DFT results

Compound	Symmetry	Method	Remark	ΔH_f [eV per atom]
BaCu2Si	R-3m, rhombohedral	hybrid DFT (HSE06)	-	-0.28
Cu2Ga2STe3	C2	DFT (LDA)	doubtful: it includes the strain energy of another functional's geometry	-0.31
La3TeS2	P-3m1	DFT-PBEsol	-	-2.02
Tl2HfCl2Br4	C2/m	rev-vdW-DF2	-	-1.54
Rh3PtGa2	P2/m, monoclinic	DFT (r2SCAN)	-	-0.50
TiW2Pt2Al3	P4mm, tetragonal	MACE-MPA-0 (machine-learned potential)	-	-0.47
HfTi2S6	C2/m	MACE-MPA-0+D3(BJ) (machine-learned potential)	-	-1.49
HfAu2Zn	P4/mmm, tetragonal	DFT (LDA)	doubtful: it includes the strain energy of another functional's geometry	-0.42
Ni2ZnSb	Fm-3m, cubic	hybrid DFT (HSE06)	-	-0.22
Nb3Ir2NiZnAl2	Amm2, orthorhombic	MACE-MPA-0 (machine-learned potential)	-	-0.54
Ba3Pd3Zn3GaSi2	Cm	PET-OMAD-S (machine-learned potential)	-	-0.50
ordered Si0.25Ge0.75	I-42d, tetragonal	DFT (r2SCAN)	-	0.01
BaAl2Ga2	I4/mmm, tetragonal	TM	-	-0.40
K2TiRuF6	Fm-3m, cubic	DFT (r2SCAN)	doubtful	-2.61
Ga5PAsSb3	R3m	DFT-PBEsol	-	-0.16
Cs2LiInCl6	P-3m1	PET-OMat-S (machine-learned potential)	-	-1.85
Tl2PdHgBr6	C2/m, monoclinic	DFT-PBEsol	-	-0.68
AgYPd2	P4/mmm, tetragonal	hybrid DFT (HSE06)	-	-0.73
LiAlS2	I-42d	DFT (LDA)	-	-1.44
Ca4N2HI	R-3m	PBEsol+D3	-	-1.41
Mn2Fe7	P-31m	DFT-PBEsol	not the ground state; doubtful	0.04
Sr2CaRuSe6	I4/m, tetragonal	r2SCAN+D3(BJ)-ATM	-	-1.30
Ti3Nb3Ir2	R32, rhombohedral	WC	doubtful: it includes the strain energy of another functional's geometry	-0.54
Tl2SnMg2Te4	C2/m, monoclinic	DFT (LDA)	doubtful: it includes the strain energy of another functional's geometry	-0.42
RuPt2Au	P4/mmm	DFT-PBEsol	-	0.04
ordered AlSb0.25P0.75	Amm2, orthorhombic	DFT-PBEsol	-	-0.40
CsRb2InBr2Cl2	P2/m, monoclinic	vdW-DF-cx	-	-1.72
K2Pd3Te4	Fmmm, orthorhombic	PET-OMAD-S (machine-learned potential)	-	-0.56
Sc3Ir2Cu	Cmmm, orthorhombic	hybrid DFT (HSE06)	doubtful: it includes the strain energy of another functional's geometry	-0.92
ZnGa2SnO6	P-3m1, trigonal	r2SCAN+D3(BJ)	-	-1.82
Pb2SrS3	P-3m1	MS0	-	-1.11
Ba2Fe2OSe2F2	I4/mmm	hybrid DFT (HSE06)	-	-2.38